DFT results

We ran r2SCAN+rVV10 on a surface Ti atom (bonded to 5 O, and to N of the adsorbate; 1.4 Å below the adsorbate-free surface's top heavy atom) beside intact adsorbed HfCp(NMe2)3 on hydroxylated (001) surface of anatase TiO2 with 4.7 terminal OH groups per nm² (coverage 0.78 per nm²) (remark: the real surface's full reconstruction is left out; at best metastable, as a reacted form is lower) and found that its minimum bond distance r_min(Ti–O) is 1.83 Å, its distance from Ti to its farthest bonded O neighbor is 2.09 Å and its surface–adsorbate Ti–N bond length is 2.24 Å.